First-principles data

Compound & System & Method & Remark & Result \\
\hline
unsupported (101) nanosheet comprising 4 cationic layers of t-ZrO$_{2}$ (P42/nmc) & indexed on a 3.6 × 3.6 × 5.2 Å cell, bare & r²SCAN+rVV10 & this method missed its lab check & change from the bulk in the spacing between cation layers 1 and 2 (counted from the surface, mean of both faces) -1.9 %; change from the bulk in the spacing between cation layers 2 and 3 (counted from the surface, mean of both faces) -0.4 % \\
isolated slab with 2 metal-atom layers built from bulk P21/c Hf$_{0.5}$Zr$_{0.5}$O$_{2}$ in the (111) orientation & Hf and Zr in alternate planes, in-plane lattice relaxed, with areas as cut, bare & r²SCAN+rVV10 & this method missed its lab check; the film left that phase as it relaxed, and what it became depends on the search & change from the bulk in the spacing between cation layers 1 and 2 (counted from the surface, mean of both faces) 8.2 % \\
a free-standing (-101) film of 5 cation layers cut from monoclinic (P21/c) HfO2 & bare & r²SCAN+rVV10 & this method missed its lab check & change from the bulk in the spacing between cation layers 1 and 2 (counted from the surface, mean of both faces) -9.1 %; change from the bulk in the spacing between cation layers 2 and 3 (counted from the surface, mean of both faces) 0.7 % \\